Computed values

* TiIr on diamond(110): r2SCAN with HSE06 band edges (remark: this method failed its lab check) Φ_Bn 4.51 eV, Φ_Bp 0.78 eV
* Tb on AlGaSb2(001): r2SCAN with HSE06 band edges (remark: this method failed a lab check: a barrier's change between two contacts on one III–V crystal; this method failed a lab check: a barrier's change between two nitrides or other such compounds on Si or Ge; 4f levels left out) Φ_Bn -0.11 eV, Φ_Bp 0.95 eV
* Bi₃Se₄(0001)/GeS(100): r2SCAN+rVV10 with HSE06 band edges (remark: this method failed a lab check: a barrier's change between two metals on one substrate) Φ_Bn 1.16 eV, Φ_Bp 0.53 eV
* ThRh₃(100)/GaP(110): r2SCAN+rVV10 with HSE06 band edges (remark: this method failed a lab check: a barrier's change between two metals on one substrate) Φ_Bn 1.56 eV, Φ_Bp 0.66 eV